Computed values

formula & symmetry & system & functional & remark & electron affinity [eV] & expt. \\
\hline
beta-germanium nitride & #176 & (0001)-oriented surface, 4.7 Å thick & DFT (PBE) & - & 5.77 & - \\
AlCuI4 & #12 & atomically thin sheet, 1-layer & DFT (PBE) & - & 3.83 & - \\
ordered Sn0.5Ge0.5Te & #8 & (010)-oriented surface, 8.6 Å thick & HSE03 & - & 3.91 & - \\
NaSb & #14 & (001)-oriented surface, 5.6 Å thick & DFT (PBE) & - & 2.46 & - \\
Ge2S5Sc2 & #164 & atomically thin sheet, thickness of 2 layers & AM05 & - & 4.98 & - \\
perovskite calcium manganite & #62 & (100)-oriented surface, 7.9 Å thick & LAK & not the ground state & 5.72 & - \\
cadmium telluride (CdTe) & - & (110)-oriented surface, 7.0 Å thick & HSE06 hybrid DFT & - & 3.59 & CdTe (F-43m): electron affinity = 4.28 eV (p-type) \\
AlAs4In2Sc & #156 & (11-20)-oriented surface, 10.6 Å thick & DFT-LDA & - & 3.98 & - \\
BiOCl & - & sheet & DFT (PBE) & - & 4.75 & - \\
wurtzite aluminum phosphide & #186 & (10-10)-oriented surface, 13.4 Å thick & DFT (PBE) & - & 3.95 & - \\
Ga3P2Sb & #44 & (010)-oriented surface, 18.2 Å thick & HSE06 hybrid DFT & - & 3.77 & - \\
ordered In0.5Ga0.5As0.75Sb0.25 & #8 & (010)-oriented surface, 6.3 Å thick & DFT (PBEsol) & - & 4.69 & - \\
ordered GaSe0.5S0.5 & #156 & atomically thin sheet, 1-layer & PBE+D3(BJ) & doubtful & 3.70 & - \\
Tl2SnCl6 & Fm-3m & (111) surface, 17.8 Å film & HSE06@PBE & - & 4.51 & - \\
CCaFKO3 & #187 & (11-20)-oriented surface, 7.7 Å thick & vdW-DF-cx & - & 1.45 & - \\
magnesium oxide (MgO) & - & (110)-oriented surface, 10.4 Å thick & RPBE+D3 & - & 2.39 & MgO (rocksalt, Fm-3m): electron affinity = 0.85 eV (300 K) \\